Computed values

SnHfGeSiO8 in Pmmm was studied in SevenNet-l3i5 (machine-learned potential) (remark: doubtful: the cell and its end members may not have kept one structure), where its mixing energy relative to SnGe2SiO8 and SnHf2SiO8 in the Pmmm structure equals 55.84 meV/atom.